First-principles data

Q: What does HISS give for a neutral Cd-on-Ga antisite in CuCd2GaS4 (Cm) (32-atom cell)?
A: The calculated widest DOS gap near the Fermi level EF is 0.876 eV, the calculated HOMO-LUMO gap is 0.000 eV and the maximum site-projected spin moment is 0.127 μ_B.